First-principles data

[r²SCAN on HSE06 geometries] 4H-SiC in P6_3mc, No. 186, interstitial platinum, 4H polytype, charge +1, spin 1/2, about C1 symmetry, nucleus: C with 3 Si at 1.79 to 2.17 Å and 1 Pt at 1.93 Å, with the most spin (remark: in a test radical the isotropic part was over 25% off the all-electron value): isotropic HFCC for ¹³C = 120 MHz, dipolar part of the ¹³C hyperfine interaction, (A∥ − A_iso)/2 = 47.6 MHz
[r²SCAN molecular dynamics] initially bare MgO(100), with O replaced by 2 F at 5.7 per nm², recoil ejection of Mg from the surface, 0 K, 1.41 nm² cell, one trajectory: Mg kicked outward along the normal with 13.44 eV, 1 Mg-O and 4 Mg-F bonds to the surface, 0.16 Å below the topmost atom: F_restoring on Mg at t = 53.37 fs = 1.35 eV/Å, F_restoring on Mg at t = 68.48 fs = 0.73 eV/Å, F_restoring on Mg at t = 82.92 fs = 0.37 eV/Å
[DFT-r2SCAN] C on O's site with added H near the interface of amorphous Al2O3 on amorphous InGaZnO4, 2.8 Å into the amorphous InGaZnO4 from interface 1 (remark: one site in one model; the passivant doesn't stay bonded at the defect; its depth differs with its charge; this method missed its lab check): O–H bond length in charge state +7 = 0.989 Å, harmonic O-H stretch frequency at charge +7 = 3281 cm⁻¹, O-H stretching-mode wavenumber including anharmonicity, charge state +7 = 2955 cm⁻¹, harmonic O-D stretching-mode wavenumber in the +7 charge state = 2389 cm⁻¹, anharmonic O-D stretching frequency, charge state +7 = 2219 cm⁻¹
[DFT-r2SCAN] amorphous 10:1:1 indium-gallium-zinc oxide, In atom (with a share of the trapped electrons; neighbours O at 2.04, 2.29, 2.41 and 2.55 Å; nearest metal In at 2.98 Å; 2.51 Å from the defect) at interstitial H (charge -1; as a hydroxyl; nearest metals In at 2.5 Å, In at 2.6 Å, In at 2.7 Å, In at 2.7 Å and In at 3.0 Å) (remark: a learned potential made the glass; it may ionize in a larger cell; metals trap two of the electrons, and in HSE06 such forms are almost never as stable as charge +1; includes a lasting rearrangement of the glass): defect-induced increase in the s-electron population of the atom's sphere = 0.23
[PBE0-D3(BJ)/SMD//B3LYP-D4] H3PO4 + AlCl2(SbH2)(H2O) = P(O)(OH)2(OAlCl2(H2O)) + SbH3 (aqueous, forward reaction), 1 M undissociated species in pure water, implicit solvent only (remark: checked against only a few measurements): ΔG at 25 °C = -102.3 kJ/mol
[DFT-PBEsol] hydrogen-terminated silicon (100)-(2×1) with one hydrogen atom at each end of every dimer, band of the rock of CH3 bonded to C (the 2nd highest in wavenumber of 5 such; 4 modes per cell) at the reacting site after the step Si-H* + Mo(NtBu)2(NMe2)2 → Si-Mo(NtBu)2(NMe2)* + HNMe2, A_cell = 1.2 nm² (remark: the product may have lower forms): intensity-weighted band centre (harmonic) = 995 cm⁻¹
[DFT-HSE06] V_O + N near the interface of a-HfO2 on a-SiO2, at a depth of 5.5 Å in amorphous HfO2 from interface 1 (remark: one site in one model; the defect moves or rebonds away from this site): net spin magnetic moment in charge state +4 = 1 Bohr magnetons, closest-neighbor bond length of the N atom, to O, charge state +4 = 1.305 Å, net atomic charge on the N atom from IAO population analysis, charge state +4 = 0.09 e, peak single-atom spin from Hirshfeld population analysis, on N, in the +4 charge state = 0.51 Bohr magnetons
[HSE06 on r²SCAN geometries] amorphous indium gallium oxide with an atomic In:Ga ratio of 1:5, In atom (bonded to 6 O; 3.60 Å from the defect) at an O vacancy (charge +2; the missing O was bonded to 1 In and 2 Ga; nearest metals Ga at 2.1 Å, In at 2.3 Å, Ga at 3.1 Å, Ga at 3.5 Å and In at 3.6 Å) (remark: such values missed their lab check, which had only other elements; a learned potential made the glass): ¹¹⁵In C_Q = 254 MHz
[ωB97M-V//r²SCAN+rVV10] hydroxylated hexagonal-phase La2O3 (0001) (OH coverage = 10.0 nm⁻²), reaction O-H* + O-AlMe2* → (O)2AlMe* + CH4 (later ligand exchange; following O-H* + AlMe3 → O-AlMe2* + CH4; the grafted Al is bonded to one O and one OH of the surface), lateral cell area of 1.20 nm² (remark: not checked against measurements): overall reaction energy to separated products, best site found = -0.30 eV
[PBEsol on HSE06 geometries] ferroelectric orthorhombic HfO2, defect pair of a lanthanum-for-hafnium substitution and a lanthanum-for-hafnium substitution, charge -1, spin 1/2, about C1 symmetry, nucleus: La with 8 O at 2.21 to 3.02 Å, part of the defect, 4.72 Å from the atom with the most spin (remark: this charge is never the stable one; the defect's images may have set the spin's place; the electron may be partly the host's own): net spin within the atom's Voronoi cell = 0.012 electrons
[LDA on r²SCAN+rVV10 geometries] freestanding (100)-oriented ZrO2 thin film 6 cation layers thick, cut from the ferroelectric orthorhombic Pca2_1 phase, 2 Lu_Zr (top cation layer) + 1 V_O per 1×2 cell, cell area 51 Å², clean slab, polar axis ∥ [001] (remark: not checked against measurements; the doped film is only metastable): Lu substitution energy, bixbyite-structure Lu2O3 consumed and monoclinic ZrO2 produced = 0.080 eV per Lu, dopant-induced shift in the vacuum-level step ΔE_vac (dopant side minus far side) = -0.52 eV
[optB88-vdW//rev-vdW-DF2] MoF2* → MoF* + F* on the Mo/Si-terminated (110) surface of tetragonal MoSi2 (remark: this method puts whole depositions too far uphill): energy of reaction with all species adsorbed separately = 0.28 eV
[RPBE//r²SCAN+rVV10] GaF3(01-12) surface at a six-coordinate site, ligand transfer F* + TiCl4 → Cl* + TiFCl3, which hands Cl to a top Ga atom (originally bonded to 6 F), A = 2.01 nm² per surface cell (remark: not checked against measurements): energy of the deepest minimum found relative to the separated reactants = 0.02 eV, E(separated products) − E(most strongly bound state found) = -0.09 eV
[r²SCAN+rVV10] organosilicate glass (SiCOH) with CH3/Si = 1/3 (Si30C10O55H30 model), reaction Si-O + H2S → Si-SH + H-O of one molecule with one Si-O bond, before the molecule arrives, at one 1.63 Å bond selected for its low-energy transition state, attacked Si coordinated to 4 O, leaving O to 2 Si at 126° to that bond (remark: the glass is a bond-switching model): Bader charge on Si at the site of attack = 3.26 e, net atomic charge of the leaving O from Bader analysis = -1.63 e
[harmonic transition-state theory on rev-vdW-DF2] *CH2NH2 → *CH2NH + *H on NiAl(100) (Al-terminated) (remark: this method missed its lab check on barriers): log10(kf/s⁻¹) at 200 °C = 5.4, log10(kf/s⁻¹) at 300 °C = 6.7, log10(kf/s⁻¹) at 400 °C = 7.7, log10 of the reverse rate constant in s⁻¹ at 300 °C, per site at unit coverages = 1.5
[LAK on r²SCAN geometries] amorphous 1:1:2 indium-gallium-zinc oxide, Ga atom (bonded to 4 O; 3.15 Å from the defect) at interstitial H (charge -1; as H on metal; nearest metals Zn at 1.6 Å, Zn at 1.9 Å, Ga at 2.5 Å, Zn at 2.6 Å and Ga at 3.0 Å) (remark: such values missed their lab check; a learned potential made the glass; usually not the lowest form at this charge): ⁷¹Ga quadrupole coupling C_Q (eQV_zz/h) = -7.1 MHz